amorphous Ga-Zn oxide (Ga:Zn = 1:1), O atom (bonded to 2 Ga and 2 Zn; 3.78 Å from the defect) at interstitial H (charge +1; as a hydroxyl; nearest metals Zn at 2.5 Å, Ga at 2.5 Å, Ga at 2.5 Å, Ga at 2.6 Å and Zn at 2.8 Å) / HSE06 on r²SCAN geometries (remark: such values missed their lab check; a learned potential made the glass; includes a lasting rearrangement of the glass) / electric quadrupole coupling constant C_Q of the O-17 nucleus: 2.34 MHz
amorphous In-Zn oxide (In:Zn = 1:5), O atom (bonded to 1 In and 2 Zn; 3.62 Å from the defect) at an O vacancy holding one H (charge -1; as H on metal; the missing O was bonded to 4 Zn; nearest metals Zn at 1.7 Å, Zn at 1.8 Å, Zn at 1.9 Å, Zn at 2.1 Å and Zn at 3.2 Å) / r2SCAN (remark: such values missed their lab check; a learned potential made the glass; it may ionize in a larger cell; metals trap two of the electrons, and in HSE06 such forms are almost never as stable as charge +1) / electric quadrupole coupling constant C_Q of the O-17 nucleus: -4.01 MHz / quadrupolar asymmetry: 0.75
amorphous In-Ga oxide (In:Ga = 1:5), O atom (bonded to 1 In and 2 Ga; 2.67 Å from the defect) at an O vacancy holding one H (charge +1; as H on metal; the missing O was bonded to 3 Ga; nearest metals Ga at 1.8 Å, Ga at 1.9 Å, Ga at 2.2 Å, Ga at 3.6 Å and Ga at 3.8 Å) / LAK on r²SCAN geometries (remark: such values missed their lab check; a learned potential made the glass) / electric quadrupole coupling constant C_Q of the O-17 nucleus: -5.40 MHz
amorphous In-Ga-Zn oxide (In:Ga:Zn = 3:1:2), O atom (bonded to 3 Ga; 3.58 Å from the defect) at an O vacancy with one H 4.0 Å away (charge -1; as H on metal; the missing O was bonded to 2 In and 2 Zn; the metals nearest to the vacant site are In at 1.3 Å, In at 1.7 Å, In at 2.8 Å, Zn at 3.8 Å and Ga at 3.8 Å) / r2SCAN (remark: such values missed their lab check; a learned potential made the glass; metals trap two of the electrons, and in HSE06 such forms are almost never as stable as charge +1) / electric quadrupole coupling constant C_Q of the O-17 nucleus: 5.89 MHz / quadrupolar asymmetry: 0.21
amorphous Ga2O3, O atom (neighbours Ga at 1.83 Å (which has 4 O), Ga at 1.88 Å (4 O), Ga at 1.90 Å (4 O); 3.37 Å from the defect) at an O vacancy holding one H (charge -1; as H on metal; the missing O was bonded to 3 Ga; nearest metals Ga at 1.9 Å, Ga at 2.0 Å, Ga at 2.2 Å, Ga at 3.0 Å and Ga at 3.2 Å) / LAK on r²SCAN geometries (remark: such values missed their lab check; a learned potential made the glass; metals trap two of the electrons) / electric quadrupole coupling constant C_Q of the O-17 nucleus: 5.49 MHz / quadrupolar asymmetry: 0.46
non-crystalline In–Ga–Zn oxide with [In]:[Ga]:[Zn] = 3:2:1, O atom (bonded to 2 In and 1 Ga; 2.87 Å from the defect) at an O vacancy holding one H (charge -1; as H on metal; the missing O was bonded to 1 In and 2 Ga; nearest metals Ga at 1.8 Å, In at 2.4 Å, Ga at 2.8 Å, In at 3.4 Å and Ga at 3.5 Å) / r2SCAN (remark: such values missed their lab check; a learned potential made the glass; it may ionize in a larger cell; metals trap two of the electrons, and in HSE06 such forms are almost never as stable as charge +1) / electric quadrupole coupling constant C_Q of the O-17 nucleus: 5.65 MHz / quadrupolar asymmetry: 0.50
non-crystalline In–Ga–Zn oxide with [In]:[Ga]:[Zn] = 5:1:3, O atom (bonded to 2 In and 2 Zn; 3.65 Å from the defect) at an O vacancy holding one H (charge +1; as H on metal; the missing O was bonded to 2 In and 2 Zn; nearest metals Zn at 1.8 Å, In at 2.2 Å, In at 2.2 Å, Zn at 2.9 Å and Zn at 3.5 Å) / r2SCAN (remark: such values missed their lab check; a learned potential made the glass) / electric quadrupole coupling constant C_Q of the O-17 nucleus: 2.02 MHz / quadrupolar asymmetry: 0.89
a-Ga-Zn-O (cation ratio Ga:Zn = 5:1), O atom (bonded to 3 Ga at 1.82 to 1.90 Å), no defects, quench #6 / r2SCAN (remark: such values missed their lab check; a learned potential made the glass) / electric quadrupole coupling constant C_Q of the O-17 nucleus: 5.08 MHz / quadrupolar asymmetry: 0.44
non-crystalline In–Ga–Zn oxide with [In]:[Ga]:[Zn] = 2:1:3, O atom (bonded to 2 In and 2 Zn; 3.49 Å from the defect) at an O vacancy (charge 0; the missing O was bonded to 2 In, 1 Ga and 1 Zn; nearest metals In at 2.3 Å, In at 2.4 Å, Zn at 2.5 Å, Ga at 3.0 Å and Zn at 3.2 Å) / HSE06 on r²SCAN geometries (remark: such values missed their lab check; a learned potential made the glass) / electric quadrupole coupling constant C_Q of the O-17 nucleus: -2.81 MHz
a-In-Zn-O (cation ratio In:Zn = 2:1), O atom (bonded to 3 In and 1 Zn at 1.97 to 2.25 Å), no defects, quench #6 / HSE06 on r²SCAN geometries (remark: such values missed their lab check; a learned potential made the glass) / electric quadrupole coupling constant C_Q of the O-17 nucleus: 2.17 MHz
non-crystalline In–Ga–Zn oxide with [In]:[Ga]:[Zn] = 2:1:1, O atom (bonded to 4 In; 3.30 Å from the defect) at an O vacancy (charge +2; the missing O was bonded to 2 In and 1 Ga; nearest metals In at 2.0 Å, In at 2.3 Å, Ga at 2.5 Å, In at 3.1 Å and In at 3.4 Å) / r2SCAN (remark: such values missed their lab check; a learned potential made the glass; includes a lasting rearrangement of the glass) / electric quadrupole coupling constant C_Q of the O-17 nucleus: 1.89 MHz / quadrupolar asymmetry: 0.82
amorphous InGaZnO4 (a-InGaZnO4), O atom (bonded to 1 In, 1 Ga and 2 Zn; 2.65 Å from the defect) at an O vacancy with one H 4.2 Å away (charge -1; as H on metal; the missing O was bonded to 2 In, 1 Ga and 1 Zn; the metals nearest to the vacant site are In at 1.6 Å, In at 2.0 Å, Zn at 2.2 Å, Ga at 3.3 Å and Ga at 3.4 Å) / r2SCAN (remark: such values missed their lab check; a learned potential made the glass; metals trap two of the electrons, and in HSE06 such forms are almost never as stable as charge +1; the sign means little, as η is near 1) / electric quadrupole coupling constant C_Q of the O-17 nucleus: 3.70 MHz / quadrupolar asymmetry: 0.93
a-Ga-Zn-O (cation ratio Ga:Zn = 1:2), O atom (bonded to 1 Ga and 2 Zn at 1.83 to 1.96 Å), no defects, quench #4 / HSE06 on r²SCAN geometries (remark: such values missed their lab check; a learned potential made the glass) / electric quadrupole coupling constant C_Q of the O-17 nucleus: 4.69 MHz
amorphous In-Ga oxide (In:Ga = 2:1), O atom (bonded to 3 In; 3.39 Å from the defect) at an O vacancy holding one H (charge -1; as H on metal; the missing O was bonded to 1 In and 2 Ga; nearest metals In at 1.5 Å, Ga at 2.1 Å, Ga at 2.1 Å, In at 3.2 Å and Ga at 3.4 Å) / LAK on r²SCAN geometries (remark: such values missed their lab check; a learned potential made the glass; the structure isn't a minimum in HSE06; it may ionize in a larger cell; metals trap two of the electrons, and in HSE06 such forms are almost never as stable as charge +1) / electric quadrupole coupling constant C_Q of the O-17 nucleus: 5.06 MHz
non-crystalline In–Ga–Zn oxide with [In]:[Ga]:[Zn] = 3:1:1, O atom (bonded to 4 In at 2.16 to 2.35 Å), no defects, quench #8 / HSE06 on r²SCAN geometries (remark: such values missed their lab check; a learned potential made the glass) / electric quadrupole coupling constant C_Q of the O-17 nucleus: 3.49 MHz
a-In-Zn-O (cation ratio In:Zn = 1:3), O atom (bonded to 1 In and 3 Zn; 3.52 Å from the defect) at interstitial H (charge -1; as a hydroxyl; nearest metals Zn at 2.5 Å, Zn at 2.6 Å, Zn at 2.7 Å, Zn at 2.7 Å and Zn at 2.8 Å) / r2SCAN (remark: such values missed their lab check; a learned potential made the glass; it may ionize in a larger cell; metals trap two of the electrons, and in HSE06 such forms are almost never as stable as charge +1; includes a lasting rearrangement of the glass) / electric quadrupole coupling constant C_Q of the O-17 nucleus: -1.69 MHz / quadrupolar asymmetry: 0.80
non-crystalline In–Ga–Zn oxide with [In]:[Ga]:[Zn] = 1:1:2, O atom (bonded to 1 Ga and 2 Zn; 3.40 Å from the defect) at interstitial H (charge -1; as H on metal; nearest metals Zn at 1.6 Å, Ga at 1.8 Å, Zn at 2.9 Å, Ga at 3.0 Å and Ga at 3.3 Å) / HSE06 on r²SCAN geometries (remark: such values missed their lab check; a learned potential made the glass; usually not the lowest form at this charge; includes a lasting rearrangement of the glass) / electric quadrupole coupling constant C_Q of the O-17 nucleus: -4.84 MHz
a-Ga-Zn-O (cation ratio Ga:Zn = 2:1), O atom (bonded to 1 Ga and 3 Zn; 3.75 Å from the defect) at an O vacancy (charge +2; the missing O was bonded to 2 Ga and 1 Zn; nearest metals Ga at 2.0 Å, Ga at 2.4 Å, Zn at 2.9 Å, Ga at 3.0 Å and Zn at 3.7 Å) / HSE06 on r²SCAN geometries (remark: such values missed their lab check; a learned potential made the glass; includes a lasting rearrangement of the glass) / electric quadrupole coupling constant C_Q of the O-17 nucleus: 2.86 MHz
non-crystalline In–Ga–Zn oxide with [In]:[Ga]:[Zn] = 1:2:1, O atom (bonded to 1 In and 2 Ga; 2.17 Å from the defect) at interstitial H (charge -1; as H on metal; nearest metals In at 1.7 Å, Ga at 2.5 Å, Ga at 3.1 Å, Ga at 3.1 Å and In at 3.2 Å) / HSE06 on r²SCAN geometries (remark: such values missed their lab check; a learned potential made the glass; usually not the lowest form at this charge) / electric quadrupole coupling constant C_Q of the O-17 nucleus: 6.20 MHz
non-crystalline In–Ga–Zn oxide with [In]:[Ga]:[Zn] = 2:1:2, O atom (bonded to 1 In and 2 Ga; 2.92 Å from the defect) at an O vacancy (charge +2; the missing O was bonded to 2 In and 1 Zn; nearest metals In at 2.2 Å, In at 2.3 Å, Zn at 2.5 Å, Zn at 2.9 Å and Ga at 3.5 Å) / HSE06 on r²SCAN geometries (remark: such values missed their lab check; a learned potential made the glass) / electric quadrupole coupling constant C_Q of the O-17 nucleus: 5.33 MHz
non-crystalline In–Ga–Zn oxide with [In]:[Ga]:[Zn] = 1:3:6, O atom (neighbours Ga at 1.86 Å (which has 4 O), Ga at 1.88 Å (4 O), Zn at 2.02 Å (4 O), Zn at 2.18 Å (4 O); H at 2.25 Å; 2.25 Å from the defect) at interstitial H (charge -1; as H on metal; nearest metals Zn at 1.7 Å, Ga at 1.9 Å, Zn at 2.1 Å, Ga at 2.4 Å and Zn at 2.9 Å) / r2SCAN (remark: such values missed their lab check; a learned potential made the glass; usually not the lowest form at this charge) / electric quadrupole coupling constant C_Q of the O-17 nucleus: 3.22 MHz / quadrupolar asymmetry: 0.37
a-In-Ga-O (cation ratio In:Ga = 1:2), O atom (bonded to 3 Ga at 1.85 to 1.96 Å) (the lower in coupling of 2 such), no defects, quench #4 / r2SCAN (remark: such values missed their lab check; a learned potential made the glass) / electric quadrupole coupling constant C_Q of the O-17 nucleus: 5.34 MHz / quadrupolar asymmetry: 0.15
a-In-Zn-O (cation ratio In:Zn = 5:1), O atom (bonded to 3 In and 1 Zn; 2.85 Å from the defect) at interstitial H (charge -1; as H on metal; nearest metals In at 1.9 Å, In at 1.9 Å, In at 3.1 Å, In at 3.3 Å and Zn at 3.4 Å) / r2SCAN (remark: such values missed their lab check; a learned potential made the glass; usually not the lowest form at this charge) / electric quadrupole coupling constant C_Q of the O-17 nucleus: -1.75 MHz / quadrupolar asymmetry: 0.35
non-crystalline In–Ga–Zn oxide with [In]:[Ga]:[Zn] = 2:3:1, O atom (bonded to 2 In and 1 Ga; 3.92 Å from the defect) at interstitial H (charge -1; as H on metal; nearest metals In at 1.7 Å, In at 3.0 Å, Ga at 3.1 Å, Ga at 3.3 Å and Ga at 3.6 Å) / r2SCAN (remark: such values missed their lab check; a learned potential made the glass; usually not the lowest form at this charge) / electric quadrupole coupling constant C_Q of the O-17 nucleus: 4.84 MHz / quadrupolar asymmetry: 0.50